At the DFT-r2SCAN level, PtZn2Ga (P63/mmc) shows an electron-phonon resistivity at 300 K of 12.6 μΩ·cm.
According to DFT-PBEsol, Cu2NiSr (R-3m, No. 166) has an electron-phonon resistivity at 300 K of 7.6 μΩ·cm.
At the DFT-r2SCAN level, SnGaBa2 (Amm2, No. 38) (remark: doubtful) shows an electron-phonon resistivity at 300 K of 294.6 μΩ·cm.
At the DFT-r2SCAN level, NiZnGe (P4/nmm) shows an electron-phonon resistivity at 300 K of 14.9 μΩ·cm.
At the DFT-PBEsol level, TiW2 (Cmmm, No. 65) (at the lattice parameters of W2Mo) shows an electron-phonon resistivity at 300 K of 14.1 μΩ·cm.
According to DFT-r2SCAN, Ru2B3 (P63/mmc) has an electron-phonon resistivity at 300 K of 5.2 μΩ·cm.
According to DFT-PBEsol, AgYAs (P6_3/mmc, No. 194) (at the lattice parameters of YPdAs) has an electron-phonon resistivity at 300 K of 52.0 μΩ·cm.
According to DFT-r2SCAN, TiTaSi2C4 (P3m1, No. 156) (remark: doubtful) has an electron-phonon resistivity at 300 K of 179.5 μΩ·cm.
At the DFT-PBEsol level, NiPtGe2 (Pmc2_1, No. 26) shows an electron-phonon resistivity at 300 K of 18.5 μΩ·cm.
According to DFT-r2SCAN, Cu6LiGe (P-6m2, No. 187) (at the lattice parameters of PdCu6Ge) has an electron-phonon resistivity at 300 K of 10.8 μΩ·cm.
At the DFT-r2SCAN level, Sc2Ru3Ni (R-3m) shows an electron-phonon resistivity at 300 K of 36.8 μΩ·cm.
According to DFT-r2SCAN, SnNiGe (F-43m, No. 216) has an electron-phonon resistivity at 300 K of 11.6 μΩ·cm.